Crystal	System	Method	Remark	Result
clean monoclinic ZrO₂(1̄11)	ordered monolayer of the phosphonic acid C12H27O3P (R-PO(OH)2 → RPO3H* + H*, R = dodecyl, H* on a surface anion), surface density 2.25 molecules per nm², 1 in each cell	optB88-vdW on rev-vdW-DF2 geometries	this kind of calculation missed its lab check; such changes were mostly too negative; protons moved, so the layer isn't quite the equation's product	work function shift ΔΦ on coating (vacuum-level step, excluding band bending) -1.04 eV
amorphous Si₂₈B₂₄N₅₄C₈H₁₀ cell representing SiBCN with 8 at.% H	reaction B-C + H2 → B-H + H-C of one molecule with one B-C bond, at one 1.55 Å bond picked as typical, with the attacked B bonded to 2 N and 1 C, and the leaving C to 2 B and 2 Si at angles of 99°, 111° and 118° to the bond, with the molecule beside it, before it reacts	r2SCAN+rVV10	the glass is a bond-switching model	Bader effective charge of the B being attacked 2.18 e; Bader charge of the leaving carbon -2.74 e; QTAIM charge of the molecule's attacking H atom -0.02 e; Bader charge of the transferred hydrogen 0.00 e
adsorbate-free Si(001)-(2×1)	reaction SiH4(g) → SiH3* + H* (dissociative adsorption) at the two atoms of one dimer (bare Ge and bare Ge), 2.36 nm² simulation cell	rev-vdW-DF2//r2SCAN+rVV10	not checked against measurements	adsorption energy of the reactant before it reacts (negative values mean binding) -0.36 eV; ΔE_rxn from the separated reactants to the product -1.31 eV
aluminum (100) surface, bare before adsorption, with 6.3 × 10¹⁴ O atoms/cm² adsorbed	in-plane supercell area: 1.27 nm2	r2SCAN+rVV10	a rebuilt layer, which a real surface needn't reach; from a provisional projection	mean ICOHP of the intact Al–Al back bonds before modification, for surface Al bonded to 1 O of the added atoms -2.06 eV; back-bond strength as mean ICOHP after modification, intact Al–Al bonds of surface Al bonded to 1 added O -1.62 eV
beta-SiC	Te substitutional on C, net charge +2 e	hybrid DFT (HSE06)	-	diagonal element of the isotropic on-site force-constant matrix of Te 26.3 eV/Å²
bare Cu(111) versus amorphous Si3N4 with 4.3 NH2 and 4.3 NH per nm²	initial uptake of tetrakis(tert-butoxo)hafnium after the inhibitor acetylacetone (enol) (100 Pa; a full layer wherever it stays), precursor at 10 Pa	transition-state theory on r2SCAN+rVV10 (no better than guessing on published processes)	this method missed its lab check on sticking probabilities; first steps on ideal surfaces, not a film's selectivity; one patch of a glass that a learned potential made; the slab has a lower form; this approach missed its lab check on selectivity; uptake on Cu(111) may be too high	log10(R_Cu(111)/R_Si₃N₄) for uptake at 150 °C -16.1; log10(R_Cu(111)/R_Si₃N₄) for uptake at 250 °C -13.5; log10(R_Cu(111)/R_Si₃N₄) for uptake at 350 °C -11.1
(0001) surface of β-Si₃N₄ with 6.0 OH and 6.0 NH groups per square nanometre	Hf(NO3)4 adsorbed, 1.50 nm² periodic slab model	HSE06-D3(BJ)//r2SCAN+rVV10	not checked against measurements; includes a surface proton's move; the slab has a lower form	adsorption energy for molecular (undissociated) adsorption, negative if favorable -1.69 eV
phosphosilicate glass with one P to eight Si (modelled as Si32P4O74)	reaction P-O + H2O → P-OH + H-O of one molecule with one P-O bond, mean over 3 typical bonds	rev-vdW-DF2 on r2SCAN+rVV10 geometries	barely checked against measurements; the glass is a bond-switching model; probably about 0.2 eV too low, to judge by coupled cluster on molecules; the H passes by way of another atom; at some sites a higher saddle may lie on the way; at some sites it includes the molecule's move from another atom, where it may react more easily	transition-state energy above the molecule's lowest state beside the bond 1.57 eV